Computed values

With RPBE, we obtain for a (11-20) slab of Mo2N (dimolybdenum nitride) (R-3m) (film thickness 4.3 Å) a DOS within ~0.2 eV of E_F of 0.804 states/eV per atom.

Calculations on WPtNi (Imm2) with DFT (PBE) yield a DOS within ~0.2 eV of E_F of 0.577 states/eV per atom and an average v_F of 4.594 10⁵ m/s.

Calculations on In2 N1 P1 (R3m) with DFT (PBEsol) yield a DOS within ~0.2 eV of E_F of 0.128 states/eV per atom.

With DFT (PBE), we obtain for Mo5 Nb1 (Cmmm) a DOS within ~0.2 eV of E_F of 0.556 states/eV per atom.

Calculations on a (11-20) thin film of TaC (tantalum monocarbide) (approx. thickness 11 Å, Ge instead of the outermost C) with DFT-LDA yield a DOS within ~0.2 eV of E_F of 0.760 states/eV per atom.

Calculations on a (11-20) slab of Al1 Mo1 Nb1 (P3m1) (film thickness 11.3 Å) with revPBE yield a DOS within ~0.2 eV of E_F of 0.735 states/eV per atom.

Calculations on B2 Co1 Ni1 (Amm2) with DFT (PBEsol) yield a DOS within ~0.2 eV of E_F of 0.509 states/eV per atom and an average v_F of 3.333 10⁵ m/s.

Calculations on an atomically thin sheet of S4 Ta1 Zr1 (P2/m) (number of layers: 2) with PBE+D3(BJ) yield a DOS within ~0.2 eV of E_F of 0.352 states/eV per atom.